Computed values

barium pentatitanate (space group #14)
functional: r2SCAN
lattice constant a: 7.546 Å
lattice constant b: 14.09 Å
lattice constant c: 9.942 Å

TiMo₇ intermetallic (space group #166), neutral Ti_Mo defect (site 2 of 3), 32-atom simulation cell
functional: LDA
density of states within about 0.4 eV of the Fermi level: 0.592 states/eV per atom

CoCu₃Al₆ intermetallic (space group #156)
functional: r2SCAN
lattice constant a: 4.079 Å
lattice constant c: 9.839 Å

ordered Ag₂Zn₀.₅Cd₀.₅AlTe₄ (space group #5)
functional: LDA
remark: doubtful: it includes the strain energy of another functional's geometry
energy of mixing from Ag2ZnAlTe4 and Ag2CdAlTe4 in the I-4 structure: 0.846 meV/atom

MnFe₅Pd₃Ni₃ intermetallic (space group #8), neutral V_Ni defect (site 3 of 3), 36-atom simulation cell
functional: r2SCAN
density of states within about 0.4 eV of the Fermi level: 0.638 states/eV per atom
spin polarisation near the Fermi level: -59.01 %
net spin moment of the cell: 65.47 μB
largest spin moment on one atom: 3.954 μB

FeGa₂Al₆ intermetallic, thin (101̄0)-oriented layer, slab thickness of about 12 Å, indexed in the ordered cell, Al atoms nearest the surface replaced with In
functional: PBEsol+DMFT
calculated band gap: 0.00 eV

Ba2TbNbO6 (space group I4/m), (100) surface, 5.9 Å film
functional: HSE06
electron affinity: 1.17 eV

MnCo₂Pt₅ intermetallic (space group #42)
functional: r2SCAN
volume: 14.4 Å³/atom

hafnium tantalum silicide HfTaSi (space group #139), (001) surface, slab thickness = 7.2 Å
functional: HSEsol
density of states within about 0.2 eV of the Fermi level: 0.452 states/eV per atom

Zr4TiZn5 (space group P4/mmm), (110) surface, 9.2 Å film
functional: vdW-DF-cx
work function: 3.47 eV

rubidium uranium gold selenide RbUAuSe₃ (space group #63), (110) surface, slab thickness = 7.9 Å
functional: r2SCAN+SOC
net magnetic moment: 0.32 μB/atom

ordered Cd₀.₅Hg₀.₅S (space group #166)
functional: MACE-MPA-0 (machine-learned potential)
volume: 27.5 Å³/atom

ordered Ta₃W₀.₅Mo₀.₅ (space group #139), neutral Mo_W defect, 32 atoms per supercell, pure elements as reference
functional: r2SCAN
formation energy: -0.23 eV

gadolinium gold silicide GdAu₂Si₂ (space group #139), (100) surface, slab thickness = 4.2 Å
functional: HSE06
work function: 4.27 eV

FeB2O4 (space group C2/c)
functional: HSE06
remark: not the ground state
calculated widest gap near the Fermi level: 3.554 eV
calculated gap between filled and empty levels: 3.554 eV
largest spin moment on one atom: 3.613 μB

Rh₅Sn intermetallic (space group #12), (010) surface, slab thickness = 7.8 Å
functional: PET-OMat-S (machine-learned potential)
surface energy: 1.94 J/m2

SrGaAlS4 (space group P4/nbm)
functional: PET-OMat-S (machine-learned potential)
lowest optical phonon at the zone centre (negative if imaginary): 55.22 cm⁻¹

Ti₂InN MAX phase, Na_In defect, 1/8 substitution
functional: r2SCAN+D3(BJ)
substitution energy: 1.73 eV

SrPdZnSn₂ intermetallic, thin (100)-oriented layer, slab thickness of about 9 Å, indexed in the ordered cell, Pd atoms nearest the surface replaced with Ni
functional: LDA
work function: 3.55 eV

AgCrO₃F (space group #12), N_O defect (1-fold site), 8.33% N-doped
functional: r2SCAN+D3(BJ)
calculated widest gap near the Fermi level: 0.852 eV
calculated gap between filled and empty levels: 0.582 eV

Cd4SnGeO8 (space group F-43m), neutral Sn vacancy, 56-atom cell
functional: r2SCAN+D3(BJ)
net spin moment of the cell: 4 μB
largest spin moment on one atom: 0.608 μB

Mn2ZrGe2 (space group I4/mmm), (100) surface, 3.8 Å film
functional: r2SCAN+rVV10
work function: 4.50 eV

lanthanum gold silicide LaAuSi (space group #194)
functional: r2SCAN
density of states within about 0.4 eV of the Fermi level: 0.485 states/eV per atom

Mn2Zr2CGe2 (space group I4/mmm), (100) surface, 7.6 Å film
functional: HSE03
work function: 3.97 eV

Mn₄AuC₂As (112̄0) (space group #187), slab thickness = 4.4 Å
functional: HSE06
work function: 4.53 eV

ordered Hf₀.₅Zr₀.₅S₁.₂₅Te₀.₇₅, As_S defect (site 3 of 5) in a sheet, 1/15 substitution
functional: PBEsol
remark: doubtful
work function: 5.31 eV

strontium silver copper phosphide Sr₂AgCu₃P₄ (space group #115), neutral V_P defect (site 2 of 3), 30 atoms per supercell, pure elements as reference
functional: MACE-MPA-0 (machine-learned potential)
formation energy: 0.18 eV

MgZnS2 (space group I-42d), (110) surface, 9.8 Å film
functional: HISS
calculated smallest direct gap: 4.528 eV

A15 Ti₃Au, Hf_Ti defect, 1/24 substitution
functional: r2SCAN
lattice constant a: 5.101 Å
mean distance from the doped site to its 14 nearest neighbours: 2.994 Å
change in volume per atom: 1.000 %

strontium silver bismuth antimonide Sr₂Ag₄BiSb₃ (space group #21), As_Sb defect (4-fold site), 1/9 substitution
functional: HSE06
remark: doubtful
density of states within about 0.4 eV of the Fermi level: 0.208 states/eV per atom

Hf4ZnN2S (space group P-6m2), neutral S vacancy, 32-atom cell, from the pure elements
functional: r2SCAN
formation energy: 3.88 eV

BaCaPt₃Cu intermetallic (space group #160)
functional: HSE06
bulk modulus: 103 GPa